We ran AM05 on Cd2Zn4SOTe4 (C2, No. 5) (remark: doubtful: it includes the strain energy of another functional's geometry) and found that its energy of mixing from CdZn2STe2 and CdZn2OTe2 in the Imm2 structure is -1.424 meV/atom.